* BaCr2RuO6 (P2/m): r2SCAN+U magnetization M 0.10 μB per atom
* CdGaAlS4 (I-4): G0W0 with the Wannier-Mott model (from r2SCAN) (remark: with the binding by the Wannier-Mott model) calculated optical gap E_opt from G_0W_0 plus the Bethe-Salpeter equation 3.96 eV, G0W0-BSE energy of the first direct exciton 3.98 eV